Calculations on a substitutional Mg impurity at the Na site in monoclinic NaCaHSiO4 (P21) (1 in every 4 substituted) with MACE-MPA-0 (machine-learned potential) yield a substitution energy of 0.05 eV.

With MACE-MPA-0 (machine-learned potential), we obtain for a substitutional Ge impurity at the Al site in trigonal AlBN2 (P3m1) (1 in every 9 substituted) a substitution energy of 3.43 eV.

With PBEsol, we obtain for Co substituting for Ir in IrCuAl2 (P63mc) (1 in 8) a substitution energy of 0.87 eV.

With PBE, we obtain for a substitutional Sc impurity at the Nb site (site 2 of 3) in trigonal HfNb3Al2C2 (P3m1) (1 in every 12 substituted) a substitution energy of -0.17 eV.

Calculations on Zn substituting for Be (site 5 of 10) in Be24HfMn (C2/m) (1 in 24) with PBE yield a substitution energy of 0.42 eV.

Calculations on Pt substituting for Co in FeCoNi (I4mm) (1 in 9) with PBE (remark: doubtful: it includes the strain energy of another functional's geometry) yield a substitution energy of -0.36 eV.

Calculations on a substitutional Ge impurity at the Nb site in trigonal Ba3SrNb2O9 (P-3m1) (1 in every 4 substituted) with PBE yield a substitution energy of 6.15 eV.

Calculations on a substitutional Au impurity at the Ru site in B2 ruthenium monoaluminide (1 in every 16 substituted) with PBE yield a substitution energy of -0.19 eV.

Calculations on a substitutional I impurity at the Te site (site 1 of 2) in trigonal WMo3Se6Te2 (P3m1) (1 in every 6 substituted) with MACE-MPA-0+D3(BJ) (machine-learned potential) yield a substitution energy of 0.42 eV.

With r2SCAN, we obtain for a substitutional Si impurity at the Ge site (site 2 of 2) in tetragonal HfZrGe2O8 (I-4) (1 in every 4 substituted) (remark: doubtful: it includes the strain energy of another functional's geometry) a substitution energy of -3.20 eV.

With PBE, we obtain for In substituting for Pb in La2PbSnO6 (R-3) (1 in 4) a substitution energy of 0.62 eV.

With MACE-MPA-0 (machine-learned potential), we obtain for a substitutional Mn impurity at the Ti site in tetragonal ZrTiN2 (P4/mmm) (1 in every 8 substituted) a substitution energy of 2.83 eV.

With PBE, we obtain for Sn substituting for In in CuAu-ordered InGaP2 (P-4m2) (1 in 8) a substitution energy of 1.18 eV.

With r2SCAN, we obtain for a substitutional Mg impurity at the Ga site in trigonal gallium(III) phosphide (GaP) (P3m1) (1 in every 18 substituted) (remark: doubtful) a substitution energy of 0.70 eV.

With PBE, we obtain for Ge substituting for As (next to 1 Al and 3 In) in In3Al4P5As2 (P1) (1 in 4) (remark: doubtful) a substitution energy of 1.27 eV.

With PBE, we obtain for a substitutional Fe impurity at the Ni site in tetragonal CaNiZnP2 (I-4m2) (1 in every 5 substituted) (remark: doubtful: it includes the strain energy of another functional's geometry) a substitution energy of 0.34 eV.

With rev-vdW-DF2, we obtain for a substitutional In impurity at the Ge site in rhombohedral cadmium germanium diphosphide (CdGeP2) (R3m) (1 in every 7 substituted) (remark: doubtful: it includes the strain energy of another functional's geometry) a substitution energy of -0.57 eV.

Calculations on a substitutional Ge impurity at the N site (site 2 of 6) in monoclinic InScN2 (Cm) (1 in every 18 substituted) with RPBE (remark: doubtful: it includes the strain energy of another functional's geometry) yield a substitution energy of 3.59 eV.

Calculations on a substitutional Pd impurity at the Ni site in cubic Fe6PtNi (Fm-3m) (1 in every 4 substituted) with PBE yield a substitution energy of -0.11 eV.

Calculations on Pb substituting for Pt in Mo6IrPt (Pm-3) (1 in 4) with AM05 (remark: doubtful: it includes the strain energy of another functional's geometry) yield a substitution energy of 2.25 eV.

With RPBE, we obtain for a substitutional Ta impurity at the Ti site in tausonite (strontium titanium oxide) (1 in every 8 substituted) (remark: doubtful: it includes the strain energy of another functional's geometry) a substitution energy of 0.42 eV.

With PBEsol, we obtain for a substitutional Cl impurity at the Se site (site 2 of 4) in trigonal Cd3Hg3S2Se4 (P3m1) (1 in every 12 substituted) (remark: doubtful: it includes the strain energy of another functional's geometry) a substitution energy of -0.18 eV.

Calculations on a substitutional Sb impurity at the Cd site (site 4 of 5) in monoclinic Cd5STe4 (Cm) (1 in every 15 substituted) with PET-OMat-S (machine-learned potential) yield a substitution energy of 1.84 eV.

With SevenNet-0+D3(BJ) (machine-learned potential), we obtain for a substitutional Bi impurity at the Se site (site 3 of 3) in trigonal In3GaTeSe3 (P3m1) (1 in every 12 substituted) a substitution energy of 1.72 eV.

Calculations on a substitutional Sb impurity at the Ge site (next to 3 Si and 1 Sn) in trigonal SnSi2CGe2 (P3m1) (1 in every 8 substituted) with SevenNet-0+D3(BJ) (machine-learned potential) yield a substitution energy of 0.51 eV.

With PBE+D3, we obtain for a substitutional S impurity at the N site (site 3 of 4) in alpha-germanium(IV) nitride (1 in every 16 substituted) (remark: doubtful: it includes the strain energy of another functional's geometry) a substitution energy of 2.00 eV.

With r2SCAN, we obtain for K substituting for Sr in SrRuO3 (Imma) (1 in 6) (remark: doubtful: it includes the strain energy of another functional's geometry) a substitution energy of 3.08 eV.

With PBE, we obtain for a substitutional Sb impurity at the Sn site in rhombohedral CdTi2SnO6 (R3) (1 in every 4 substituted) (remark: doubtful: it includes the strain energy of another functional's geometry) a substitution energy of 1.84 eV.

With SevenNet-l3i5 (machine-learned potential), we obtain for a substitutional vanadium impurity at the W site in a sheet of tungsten(IV) selenide (WSe2) (1 in every 12 substituted) a substitution energy of -0.70 eV.

Calculations on a substitutional Ge impurity at the Si site in tetragonal CaPd2Si2 (I4/mmm) (1 in every 10 substituted) with WC (remark: doubtful: it includes the strain energy of another functional's geometry) yield a substitution energy of 0.22 eV.

Calculations on a substitutional Ti impurity at the In site in rhombohedral InGa2AlO6 (R3) (1 in every 4 substituted) with PET-OMat-S (machine-learned potential) yield a substitution energy of -3.25 eV.

With PET-OMAD-S+D3(BJ) (machine-learned potential), we obtain for Te substituting for As in chalcopyrite MgSiAs2 (I-42d) (1 in 16) a substitution energy of 0.27 eV.